Simulation summary

| Compound | System | Functional | Remark | Surface binding energy of the solute relative to a substitutional site in bulk Mo, negative for binding, at the most stable site on either fracture surface [eV] |
|---|---|---|---|---|
| Al at the Σ11 (332) symmetric tilt grain boundary about [1-10] in bcc Mo | A = 0.93 nm² per solute | r²SCAN | not checked against measurements | -0.86 |